DFT results

With r2SCAN + a Boltzmann size-effect model, we obtain for In2Pt in Fm-3m (single-crystalline, (110) top surface, in-plane current with I ⟂ [1-10], specularity parameter p = 0 at all surfaces) (remark: not checked against measurements; its bulk resistivity comes from a calculation that missed its lab check) a thin-film resistivity at 295 K (5 nm thick) of 12.4 μΩ cm, a thin-film resistivity at 295 K (10 nm thick) of 9.49 μΩ cm and a thin-film resistivity at 295 K (20 nm thick) of 7.75 μΩ cm. Calculations on AuGaLi2 in F-43m (grain-boundary-free, perfectly rough surfaces (p = 0), orientationally averaged) with r2SCAN + a Boltzmann size-effect model (remark: not checked against measurements; its bulk resistivity comes from a calculation that missed its lab check) yield a thin-film resistivity at 295 K (5 nm thick) of 16.8 μΩ cm, a thin-film resistivity at 295 K (10 nm thick) of 12.7 μΩ cm, a thin-film resistivity at 295 K (20 nm thick) of 10.6 μΩ cm and a thin-film resistivity at 295 K (50 nm thick) of 9.27 μΩ cm.